reaction RuCl₄(g) + 2/3 Al(CH₃)₃(g) → Ru(s) + 2/3 AlCl₃(g) + 2 CH₃Cl(g) | r²SCAN+rVV10//rev-vdW-DF2 (remark: this method missed its lab check, putting depositions too far uphill) | electronic contribution to the reaction energy: -3.51 eV | reaction free energy at 200 °C with each gas at 1 bar: -3.85 eV | reaction free energy at 300 °C with each gas at 1 bar: -3.93 eV | reaction free energy at 400 °C with each gas at 1 bar: -4.00 eV
reaction Ir(CH2CHCH2)3(g) → Ir(s) + 3 CH2CCH2(g) + 3/2 H2(g) | rev-vdW-DF2 (remark: this method missed its lab check, putting depositions too far uphill) | electronic contribution to the reaction energy: 3.36 eV | reaction free energy at 200 °C with each gas at 1 bar: 0.15 eV | reaction free energy at 300 °C with each gas at 1 bar: -0.41 eV | reaction free energy at 400 °C with each gas at 1 bar: -0.97 eV
the reaction RhH(PF3)4(g) + Al(CH3)3(g) → RhAl(s) + 4 PF3(g) + C2H6(g) + CH4(g) | r²SCAN+rVV10//rev-vdW-DF2 (remark: this method missed its lab check, putting depositions too far uphill) | electronic contribution to the reaction energy: -0.91 eV | reaction free energy at 200 °C with each gas at 1 bar: -3.50 eV | reaction free energy at 300 °C with each gas at 1 bar: -4.01 eV | reaction free energy at 400 °C with each gas at 1 bar: -4.51 eV
the reaction Co(Me-amd)2(g) → Co(s) + 2 CH3NC(CH3)NCH2(g) + H2(g), Me-amd: N,N'-dimethylacetamidinate | r²SCAN+rVV10//rev-vdW-DF2 (remark: this method missed its lab check, putting depositions too far uphill) | electronic contribution to the reaction energy: 2.00 eV | reaction free energy at 200 °C with each gas at 1 bar: 0.43 eV | reaction free energy at 300 °C with each gas at 1 bar: 0.17 eV | reaction free energy at 400 °C with each gas at 1 bar: -0.09 eV
reaction RhH(CO)4(g) → Rh(s) + 7/4 C(s) + 2 CO2(g) + 1/4 CH4(g) | RPBE//rev-vdW-DF2 (remark: this method missed its lab check, putting depositions too far uphill) | electronic contribution to the reaction energy: -2.39 eV | reaction free energy at 200 °C with each gas at 1 bar: -2.58 eV | reaction free energy at 300 °C with each gas at 1 bar: -2.64 eV | reaction free energy at 400 °C with each gas at 1 bar: -2.70 eV
reaction Rh(C2H4)2(acac)(g) + 3 Zn(C2H5)2(g) → Rh(s) + 3 Zn(g) + 19/2 C2H4(g) + 2 CO(g) + 7/2 H2(g), acac: acetylacetonate | r²SCAN+rVV10//rev-vdW-DF2 (remark: this method missed its lab check, putting depositions too far uphill) | electronic contribution to the reaction energy: 12.21 eV | reaction free energy at 200 °C with each gas at 1 bar: 1.86 eV | reaction free energy at 300 °C with each gas at 1 bar: -0.02 eV | reaction free energy at 400 °C with each gas at 1 bar: -1.89 eV
the reaction Ni(iPr-dad)2(g) + 4 SiH3Cl(g) → NiSi2(s) + iPr-dad(g) + CH3CHCH2(g) + CH2CCH2(g) + 2 SiCl2(g) + 2 HCN(g) + 8 H2(g), iPr-dad: 1,4-diisopropyl-1,4-diazabutadiene | optB88-vdW//rev-vdW-DF2 (remark: this method missed its lab check, putting depositions too far uphill) | electronic contribution to the reaction energy: 7.94 eV | reaction free energy at 200 °C with each gas at 1 bar: -0.05 eV | reaction free energy at 300 °C with each gas at 1 bar: -1.48 eV | reaction free energy at 400 °C with each gas at 1 bar: -2.92 eV
reaction Ti(CH3CH(CH3)O)4(g) + 6 Al(CH3)2Cl(g) → Al3Ti(s) + 3 Al(CH3)Cl2(g) + 4 CH3CHCH2(g) + 4 CO(g) + 8 H2(g) + 5 CH3(g) | RPBE//rev-vdW-DF2 (remark: this method missed its lab check, putting depositions too far uphill) | electronic contribution to the reaction energy: 20.79 eV | reaction free energy at 200 °C with each gas at 1 bar: 7.72 eV | reaction free energy at 300 °C with each gas at 1 bar: 5.50 eV | reaction free energy at 400 °C with each gas at 1 bar: 3.28 eV
the reaction MoOCl4(g) + 2 SiH(CH3)3(g) → Mo(s) + 2 SiCl2(g) + CO(g) + 5/2 H2(g) + 5 CH3(g) | optB88-vdW//rev-vdW-DF2 (remark: this method missed its lab check, putting depositions too far uphill) | electronic contribution to the reaction energy: 13.99 eV | reaction free energy at 200 °C with each gas at 1 bar: 7.74 eV | reaction free energy at 300 °C with each gas at 1 bar: 6.64 eV | reaction free energy at 400 °C with each gas at 1 bar: 5.55 eV
reaction 33/2 Mo(s) + MoCp(CO)2(NO)(g) → 7 Mo2C(s) + Mo2N(s) + 3/2 MoO2(s) + 5/2 H2(g) | r²SCAN+rVV10//rev-vdW-DF2 (remark: this method missed its lab check, putting depositions too far uphill) | electronic contribution to the reaction energy: -10.81 eV | reaction free energy at 200 °C with each gas at 1 bar: -11.68 eV | reaction free energy at 300 °C with each gas at 1 bar: -11.70 eV | reaction free energy at 400 °C with each gas at 1 bar: -11.74 eV
overall reaction WF₆(g) + 5 SiH₃N(CH₃)₂(g) = WSi₂(s) + 5 HN(CH₃)₂(g) + 3 SiF₂(g) + 5 H₂(g) | r²SCAN+rVV10//rev-vdW-DF2 (remark: this method missed its lab check, putting depositions too far uphill) | electronic contribution to the reaction energy: 0.30 eV | reaction free energy at 200 °C with each gas at 1 bar: -4.02 eV | reaction free energy at 300 °C with each gas at 1 bar: -4.92 eV | reaction free energy at 400 °C with each gas at 1 bar: -5.80 eV
reaction 16/3 Al3Sc(s) + [Sc(N(CH3)2)3]2(g) → 4 Al4C3(s) + 4/3 ScH2(s) + 6 ScN(s) + 50/3 H2(g) | rev-vdW-DF2 (remark: this method missed its lab check, putting depositions too far uphill) | electronic contribution to the reaction energy: -13.16 eV | reaction free energy at 200 °C with each gas at 1 bar: -24.70 eV | reaction free energy at 300 °C with each gas at 1 bar: -26.25 eV | reaction free energy at 400 °C with each gas at 1 bar: -27.86 eV
reaction Ta(N(CH3)2)5(g) + 4 SiH3Cl(g) → TaSi2(s) + 2 SiH2Cl2(g) + 5 CH3NCH2(g) + 13/2 H2(g) | optB88-vdW//rev-vdW-DF2 (remark: this method missed its lab check, putting depositions too far uphill) | electronic contribution to the reaction energy: 5.68 eV | reaction free energy at 200 °C with each gas at 1 bar: -0.92 eV | reaction free energy at 300 °C with each gas at 1 bar: -2.09 eV | reaction free energy at 400 °C with each gas at 1 bar: -3.26 eV
reaction 4 Al(CH3)3(g) + 1/2 [ScI3]2(g) → Al3Sc(s) + AlI3(g) + 6 C2H6(g) | RPBE//rev-vdW-DF2 (remark: this method missed its lab check, putting depositions too far uphill) | electronic contribution to the reaction energy: -3.09 eV | reaction free energy at 200 °C with each gas at 1 bar: -2.77 eV | reaction free energy at 300 °C with each gas at 1 bar: -2.78 eV | reaction free energy at 400 °C with each gas at 1 bar: -2.78 eV
reaction Ti(N(CH3)2)4(g) + Al(CH3)3(g) + 7/2 H2(g) → TiAl(s) + 4 HN(CH3)2(g) + 3 CH4(g) | optB88-vdW//rev-vdW-DF2 (remark: this method missed its lab check, putting depositions too far uphill) | electronic contribution to the reaction energy: -0.60 eV | reaction free energy at 200 °C with each gas at 1 bar: -0.83 eV | reaction free energy at 300 °C with each gas at 1 bar: -1.01 eV | reaction free energy at 400 °C with each gas at 1 bar: -1.16 eV
reaction 1/2 [CoCl2]2(g) + 3 SiH3CH3(g) → CoSi2(s) + SiCl2(g) + 3 H2(g) + 3 CH4(g) | optB88-vdW//rev-vdW-DF2 (remark: this method missed its lab check, putting depositions too far uphill) | electronic contribution to the reaction energy: -2.98 eV | reaction free energy at 200 °C with each gas at 1 bar: -4.57 eV | reaction free energy at 300 °C with each gas at 1 bar: -4.90 eV | reaction free energy at 400 °C with each gas at 1 bar: -5.23 eV
net ALD reaction MoBr₄(g) + 2 Si₂H₆(g) → MoSi₂(s) + 6 H₂(g) + 2 SiBr₂(g) | r²SCAN+rVV10//rev-vdW-DF2 (remark: this method missed its lab check, putting depositions too far uphill) | electronic contribution to the reaction energy: -0.75 eV | reaction free energy at 200 °C with each gas at 1 bar: -3.60 eV | reaction free energy at 300 °C with each gas at 1 bar: -4.13 eV | reaction free energy at 400 °C with each gas at 1 bar: -4.66 eV
reaction Ti(C6H6)2(g) + 2 SiH3CH3(g) → TiSi2(s) + 7/3 C6H6(g) + 5 H2(g) | RPBE//rev-vdW-DF2 (remark: this method missed its lab check, putting depositions too far uphill) | electronic contribution to the reaction energy: -0.33 eV | reaction free energy at 200 °C with each gas at 1 bar: -2.93 eV | reaction free energy at 300 °C with each gas at 1 bar: -3.38 eV | reaction free energy at 400 °C with each gas at 1 bar: -3.84 eV
reaction 3 Mo((CH3)3CN)2(N(CH3)2)2(g) + SiH3CH3(g) → Mo3Si(s) + 6 CH3C(CH2)CH3(g) + 6 CH3NCH2(g) + HCN(g) + 17/2 H2(g) + 5/2 N2(g) | rev-vdW-DF2 (remark: this method missed its lab check, putting depositions too far uphill) | electronic contribution to the reaction energy: 12.58 eV | reaction free energy at 200 °C with each gas at 1 bar: -3.74 eV | reaction free energy at 300 °C with each gas at 1 bar: -6.61 eV | reaction free energy at 400 °C with each gas at 1 bar: -9.50 eV
reaction Ru(Me-amd)2(CO)2(g) → Ru(s) + 9/2 C(s) + CO2(g) + 2 N2(g) + 9/2 CH4(g), Me-amd: N,N'-dimethylacetamidinate | optB88-vdW//rev-vdW-DF2 (remark: this method missed its lab check, putting depositions too far uphill) | electronic contribution to the reaction energy: -3.38 eV | reaction free energy at 200 °C with each gas at 1 bar: -7.69 eV | reaction free energy at 300 °C with each gas at 1 bar: -8.48 eV | reaction free energy at 400 °C with each gas at 1 bar: -9.26 eV
reaction 3 RhCl(PF3)2(g) + 11/6 Si3H8(g) → Rh3Si4(s) + 6 PF3(g) + 3/2 SiCl2(g) + 22/3 H2(g) | RPBE//rev-vdW-DF2 (remark: this method missed its lab check, putting depositions too far uphill) | electronic contribution to the reaction energy: -5.06 eV | reaction free energy at 200 °C with each gas at 1 bar: -11.36 eV | reaction free energy at 300 °C with each gas at 1 bar: -12.52 eV | reaction free energy at 400 °C with each gas at 1 bar: -13.67 eV